Task: estimate the r2SCAN on HSE06 geometries result for the F-Ge pair (F_O–Ge_La) in hexagonal La2O3 (charge +1, spin 1/2, on the O site with 6 La at a mean 2.73 Å, about Cs symmetry, nucleus: La with 7 O at 2.34 to 2.69 Å, 3.47 Å from the atom with the most spin, mean of 2 alike) (remark: this charge is never the stable one; the isotropic part lacks core polarization).
Answer: isotropic hyperfine constant a_iso of ¹³⁹La 16.3 MHz and axial component T of the ¹³⁹La A-tensor (A∥ = a_iso + 2T) 0.77 MHz